Within AFQMC on the volume (against r2SCAN), rhombohedral MgW₂N₄ [No. 166] is found to have a relative AFQMC correction to the equilibrium volume of -0.7 %.
rock-salt CaTe was studied in AFQMC on the volume (against r2SCAN+rVV10), where its relative AFQMC correction to the equilibrium volume equals 1.3 %.
chalcopyrite MgSnP₂ was studied in AFQMC on the volume (against r2SCAN), where its relative AFQMC correction to the equilibrium volume equals -1.4 %.
Within AFQMC on the volume (against r2SCAN), trigonal ZrSn₂O₆ [No. 162] is found to have a relative AFQMC correction to the equilibrium volume of -1.1 %.
Within AFQMC on the volume (against r2SCAN), cubic Sr₂Ge [No. 225] is found to have a relative AFQMC correction to the equilibrium volume of -1.6 %.
perovskite YGaO₃ was studied in AFQMC on the volume (against r2SCAN), where its relative AFQMC correction to the equilibrium volume equals 0.0 %.
hexagonal MoN₂ [No. 187] was studied in AFQMC on the volume (against r2SCAN), where its relative AFQMC correction to the equilibrium volume equals -4.1 %.
Within AFQMC on the volume (against r2SCAN+rVV10), hexagonal Fr₂Te [No. 194] is found to have a relative AFQMC correction to the equilibrium volume of -0.6 %.
tetragonal YThAu₂InSn [No. 115] was studied in AFQMC on the volume (against r2SCAN), where its relative AFQMC correction to the equilibrium volume equals -2.5 %.
Within AFQMC on the volume (against r2SCAN), ZrSi2O6 [P-31m] is found to have a relative AFQMC correction to the equilibrium volume of -0.4 %.
Within AFQMC on the volume (against r2SCAN+rVV10), Cs2Te [Fm-3m] is found to have a relative AFQMC correction to the equilibrium volume of -0.3 %.
ThTiO4 [I41/a] was studied in AFQMC on the volume (against r2SCAN), where its relative AFQMC correction to the equilibrium volume equals -0.1 %.
Within AFQMC on the volume (against r2SCAN), rhombohedral perovskite CsGeI₃ is found to have a relative AFQMC correction to the equilibrium volume of -3.4 %.